With r²SCAN+D3(BJ), we obtain for Ta3VN4 in P-6m2 (remark: doubtful: it includes the strain energy of another functional's geometry) a formation energy of -1.36 eV per atom.